DFT results

Task: estimate the DFT-HSE06 result for a (010)-oriented Hf3Zr6N surface [#36] (8.4 Å film).
Answer: computed bandgap energy 0.00 eV

Q: What does DFT-HSE06 give for Ga substituting for Sn (site 1 of 3) in CaNb6Sn6 [P6/mmm] (1 in 12)?
A: The substitution energy is 0.46 eV.

Q: What does DFT-PBEsol give for Sc3C [#71] (remark: doubtful: it relaxed to a cell whose proportions differ from the given one's by over 8%)?
A: The Debye characteristic temperature from elastic data is 492.0 K.

Task: estimate the r2SCAN+rVV10 result for Zr8GaCo3 [P422].
Answer: E_f -0.23 eV per atom

Task: estimate the DFT-PBEsol result for a Hg dopant on an Ag site (site 3 of 4) in Ag2F5 [#2] (1 in 8).
Answer: N(E) within ~0.4 eV of EF 0.258 states/eV per atom

Task: estimate the BLYP result for the (110) surface of SrY3In2 [Pmc21] (4.7 Å film).
Answer: N(E) within ~0.2 eV of EF 1.171 states/eV per atom

Q: What does DFT-r2SCAN give for In2AlAsSb2 [F222]?
A: The average volume per atom is 24.6 Å^3/atom.

Q: What does SevenNet-l3i5 (machine-learned potential) give for an As dopant on a Si site (site 2 of 3) in MoNi2Si3 [#160] (1 in 12)?
A: The substitution energy is 0.57 eV.

Q: What does r2SCAN+rVV10 give for a Bi dopant on a P site in chalcopyrite-type CuPN2 (1 in 8)?
A: The substitution energy is 5.93 eV.

Q: What does DFT-HSE06 give for a (100)-oriented FrLiMgTe2 surface [#119] (6.9 Å film) (remark: doubtful: the cells may differ in a second way, such as a distortion that only some of them made, so their differences needn't come from the stated change)?
A: The computed Eg (direct) is 2.072 eV.

Q: What does r2SCAN+D3(BJ)-ATM give for a (010)-oriented BaTiO3 surface [#15] (10.8 Å film)?
A: The E_vac − E_VBM is 5.72 eV.

Q: What does vdW-DF-cx give for LaRu2P2 [#139]?
A: The N(E) within ~0.2 eV of EF is 0.492 states/eV per atom.

Task: estimate the DFT-HSE06 result for VWRh4 [#10] (remark: doubtful: it includes the strain energy of another functional's geometry).
Answer: mixing energy relative to WRh2 and VRh2 in the I4/mmm structure -3.907 meV per atom

Q: What does DFT-PBEsol give for MnCo4Ga5 [#123] (remark: without LO-TO splitting)?
A: The ω_max(Γ) is 263 cm^-1.

Task: estimate the HSE06+D3(BJ) result for ZrIBr2 [#38].
Answer: computed width of the largest electronic gap close to EF 1.054 eV and computed E_LUMO − E_HOMO 0.838 eV

Task: estimate the HISS result for a Bi dopant on a Te site in NbMoSe3Te [#164] (1 in 6).
Answer: N(E) within ~0.4 eV of EF 0.287 states/eV per atom

Q: What does DFT-r2SCAN give for a (001)-oriented TaRhP surface [#62] (14.3 Å film)?
A: The N(E) within ~0.2 eV of EF is 0.665 states/eV per atom.

Q: What does DFT-HSE06 give for a neutral Br-on-Pd antisite in K5PdO2Br [P4/mmm] (36-atom cell, from the pure elements) (remark: doubtful: it includes the strain energy of another functional's geometry)?
A: The E_f is 0.53 eV.

Q: What does DFT-PBEsol give for a Pb dopant on a vanadium site in MnV2O4 [#141] (1 in 8) (remark: not the ground state; doubtful: the cell isn't fully relaxed)?
A: The N(E) within ~0.4 eV of EF is 0.668 states/eV per atom, the electron spin polarization in an energy window around EF is 60.71 %, the total spin magnetic moment of the cell is 32.31 μB and the maximum atom-resolved spin moment is 3.979 μB.

Q: What does DFT-HSE06 give for a (100)-oriented MnZrS3 surface [#11] (13.9 Å film)?
A: The computed bandgap energy is 0.00 eV.

Task: estimate the BEEF-vdW result for a Cl dopant on a Te site in Cu2CdSiS2Te2 [#5] (1 in 8) (remark: doubtful: it includes the strain energy of another functional's geometry).
Answer: substitution energy 0.00 eV

Q: What does DFT-r2SCAN give for a (100)-oriented Ba8Ca surface [#139] (12.8 Å film)?
A: The N(E) within ~0.2 eV of EF is 1.733 states/eV per atom.

Task: estimate the EAM (force field) result for Au7Ag2 [#162].
Answer: elastic stiffness constant C44 26.49 GPa, Poisson's ratio νH in the Hill approximation 0.406, longitudinal sound velocity vl (polycrystalline) 3.335 km s⁻¹, polycrystalline shear wave velocity 1.326 km s⁻¹ and Debye characteristic temperature from elastic data 174.5 K

Q: What does SevenNet-l3i5 (machine-learned potential) give for P substituting for O (site 2 of 4) in SrCaRu2O6 [Amm2] (1 in 18)?
A: The substitution energy is 4.25 eV.